Calculated properties

Calculations on the reaction Ru(CO)4* → Ru(CO)3* + CO* on Ru/Si-terminated CsCl-type RuSi(110) precovered with 4.1 I per nm² (surface cell area 0.97 nm²) with harmonic transition-state theory on rev-vdW-DF2 (remark: this method missed its lab check on clean surfaces' barriers; the saddle has no imaginary mode on a rigid slab; the saddle is mainly another motion than the bond's breaking; may be too fast, as any rise to the separated fragments isn't counted) yield a lg(k_fwd/s⁻¹) at 200 °C of 7.7, a lg(k_fwd/s⁻¹) at 300 °C of 8.5, a lg(k_fwd/s⁻¹) at 400 °C of 9.1 and a log10 of the reactive uptake coefficient at 300 °C, excluding site blocking by the layer of 0.0. With DD-PBE0 on HSE06 geometries, we obtain for the N–Mg complex (N_O–Mg_Al) in θ-Al2O3 in C2/m, No. 12 (charge +1, spin 1/2, on the O site with 3 Al at a mean 1.83 Å and the Al site with 6 O at a mean 1.93 Å, about C1 symmetry, nucleus: Al with 3 O at 1.72 to 1.76 Å and 1 N at 1.91 Å, 1.91 Å from the atom with the most spin) a ²⁷Al nuclear quadrupole coupling constant (NQCC) of 9.21 MHz and a site spin magnetisation (Voronoi-cell integration) of 0.002 electrons.